DFT results

Q: What does DFT (r2SCAN) give for orthorhombic Al₂As₂InP₅ (space group C222₁)?
A: The formation energy is -0.17 eV/atom.

Task: estimate the DFT-PBEsol result for KBrI6 (space group R-3m).
Answer: electron effective mass 0.21 m_e

Task: estimate the PET-OMat-S (machine-learned potential) result for tetragonal Co₂CrGe (space group P4/mmm) (ε_biax = +1.6% in the (110) plane, all other strains zero).
Answer: energy relative to the unstrained cell 7.016 meV/atom and mean in-plane stress, positive in tension 5.538 GPa

Task: estimate the PET-MAD-S 1.6 (machine-learned potential) result for tetragonal HgIn₂Pt₃ (space group P4/mmm) (remark: without LO-TO splitting).
Answer: highest zone-center phonon 159 cm-1

Task: estimate the WC result for CdHg2S2Se (space group R3m) (-1.5% biaxial strain in the (0001) plane).
Answer: volume 26.2 Å³/atom

Task: estimate the rSCAN result for orthorhombic C₅GeSn₂ (space group Amm2) (remark: doubtful: it includes the strain energy of another functional's geometry).
Answer: formation energy 1.10 eV/atom

Q: What does DFT (r2SCAN) give for tetragonal ordered LaP₀.₅As₀.₅ (space group P4/mmm)?
A: The bulk modulus is 73 GPa.

Q: What does r²SCAN+SOC give for IrSi (space group P21/c) (-1.2% biaxial strain in the (001) plane)?
A: The density of states within about 0.2 eV of the Fermi level is 0.102 states/eV per atom.

Q: What does hybrid DFT (HSE06) give for rhombohedral Au₆Rb₂SiSn (space group R3m) (remark: doubtful: the gap is so narrow that the bands may be crossed or inverted)?
A: The computed band gap is 0.14 eV.

Task: estimate the PBEsol+DMFT result for orthorhombic Co₃MnNi₃Pt (space group Amm2) ((010) plane strained biaxially by +0.5%).
Answer: largest lasting moment of a d shell in the paramagnet 3.329 μB and largest instantaneous moment of a d shell 3.541 μB

Q: What does OFR2 give for hexagonal AgGaSc (space group P6̄m2)?
A: The volume is 17.9 Å³/atom.

Task: estimate the r²SCAN+rVV10 result for tetragonal FeHf₂PtSb₂ (space group I4̄2d) ((001) plane strained biaxially by +2.4%).
Answer: volume 20.3 Å³/atom

Q: What does r²SCAN+D3(BJ) give for triclinic C₂₆H₁₀N₄Te₄ (space group P1̄)?
A: The volume is 13.5 Å³/atom.

Task: estimate the mBEEF result for Zr3TiSb4 (space group P3m1).
Answer: density of states within about 0.4 eV of the Fermi level 0.562 states/eV per atom

Q: What does OFR2 give for orthorhombic Na₂PdSe₂ (space group Cmc2₁)?
A: The formation energy is -0.86 eV/atom.

Task: estimate the r²SCAN+D3(BJ)-ATM+SOC result for orthorhombic Ir₂Nb₃Zr₃ (space group Pmm2).
Answer: density of states within about 0.2 eV of the Fermi level 0.790 states/eV per atom